| Formula | Symmetry | Case | lab value | Theory | Remark | Result |
|---|---|---|---|---|---|---|
| GaInAlPSb2(110) surface | C2221 | 11.5 Å thick film | - | PBE0@PBE | - | ionisation energy 5.00 eV |
| Sn2AuCoHf2 | R3m | V_{Hf} (q = 0) (4-fold site), relative to the pure elements, supercell of 24 atoms | - | DFT (PBEsol) | - | ΔEf 3.64 eV |
| NiCu6 | C2/m | (100) surface, 8.4 Å film | - | DFT (PBE) | - | surface energy σ 1.49 J/m² |
| ZrHf2C2N | C2/m | - | - | DFT (PBEsol) | - | volume per atom 12.1 Å³ per atom |
| PtPdS2(100) surface | P2/m | 21.4 Å thick film | - | DFT (PBEsol) | - | WF 5.45 eV |
| RbCsSiBrI5(010) surface | Imm2 | 15.9 Å thick film | - | DFT (LDA) | - | CBM depth below vacuum 5.53 eV |
| zinc-blende CdSe(110) surface | - | 6.5 Å thick film | CdSe (wurtzite, P63mc): ionisation energy = 6.62 eV ((110) face, photothreshold) | DFT (LDA) | - | ionisation energy 5.82 eV |
| W4MoN5 | Amm2 | - | - | DFT (r2SCAN) | - | mean density of states in a window of roughly ±0.4 eV centred on EF 0.506 states/eV per atom |
| rutile-type SiO2(110) surface | - | 8.9 Å thick film | SiO2 (amorphous): electron affinity = 0.9 eV (300 K, approximate) | r2SCAN+D4 | - | CBM depth below vacuum 3.70 eV |
| β-MnO2 | - | V_{O} (q = 0), Mn-rich environment, 24 atoms per supercell | - | DFT (LDA) | doubtful: it includes the strain energy of another functional's geometry | ΔEf 0.71 eV |
| V2RuTiO6 | R3 | - | - | DFT (PBE) | - | mean density of states in a window of roughly ±0.4 eV centred on EF 0.503 states/eV per atom; electron spin polarization in an energy window around EF 70.66 %; maximum site-projected spin moment 1.391 μB |
| CrCuTe2 | P-4m2 | two-dimensional crystal, 3L | - | rev-vdW-DF2 | - | theoretical bandgap 0.00 eV |
| ordered Al0.5Ga0.5Sb | P-4m2 | - | - | PET-MAD-S 1.6 (machine-learned potential) | - | highest Γ-point phonon frequency of the simulation cell 322.0 cm⁻¹; ΔE_mix vs. F-43m GaSb and F-43m AlSb 5.669 meV atom⁻¹ |
| PtPdZn2 | Cmcm | (001) surface, 8.1 Å film | - | DFT (PBE) | - | WF 4.55 eV |
| Sn3Se4S2 | P-1 | sheet, 1 layer | - | r2SCAN+D3(BJ) | - | mh* (harmonic average over directions) 0.432 m0 |
| MoMgPb2O6 | I4/m | - | - | DFT (PBE) | doubtful | mh* (harmonic average over directions) 0.733 m0 |
| MoSTe | P-3m1 | As_{S}, biaxially strained by -0.8% in the ordered crystal's own (0001) plane, 1 out of 8 | - | MACE-MPA-0+D3(BJ) (machine-learned potential) | - | ΔE_sub 1.30 eV |
| InTi3 | - | (0001)-oriented slab, ca. 7 Å thick | - | r2SCAN+rVV10 | - | WF 4.31 eV |
| MoVSTe3 | P3m1 | S_{Mo} (q = 0), relative to the pure elements, supercell of 24 atoms | - | MACE-MPA-0 (machine-learned potential) | doubtful: it includes the strain energy of another functional's geometry | ΔEf 3.20 eV |
| AlIn6P5As2 | R3m | - | - | PET-OMAD-S (machine-learned potential) | - | incompressibility 63 GPa |
| GaIn2ScO6 | R3 | - | - | DFT (PBE) | - | theoretical bandgap 2.17 eV |
| BiSbSe2Te | C2/m | - | - | PET-OMAD-S+D3(BJ) (machine-learned potential) | - | volume per atom 27.3 Å³ per atom |
| FeBi2ScO6 | R3 | V_{Bi} (q = 0) (site 2 of 2), 30 atoms/cell | - | WC | not the ground state; doubtful: the cell may not be fully relaxed | net spin magnetisation per cell 10 μB; maximum site-projected spin moment 3.942 μB |
| ZrN | P63/mmc | C_{i} (q = 0), 36 atoms/cell | - | DFT (r2SCAN) | - | max. displacement of host atoms 0.750 Å |